Task: estimate the r2SCAN+rVV10 result for h-BN (P63/mmc) (at 1 GPa).
Answer: volumetric change -2.326 %

Task: estimate the DFT (PBEsol) result for TaNb4VN6 (P4/mmm, tetragonal) (at 10 GPa).
Answer: volumetric change -2.798 %

Q: What does DFT (PBEsol) give for NaCu3O2 (R-3m, rhombohedral) (at 5 GPa)?
A: The volumetric change is -5.561 %.

Task: estimate the DFT (PBEsol) result for NaLiTa2S6 (R32, rhombohedral) (at 20 GPa).
Answer: volumetric change -16.58 %